DFT results

Q: What does r²SCAN+rVV10 give for interstitial Ti in ZnTe (F-43m)?
A: The nearest-neighbor Ti-Zn distance (charge state +2) is 2.79 Å and the nearest-neighbor Ti-Zn distance (charge state +1) is 2.76 Å.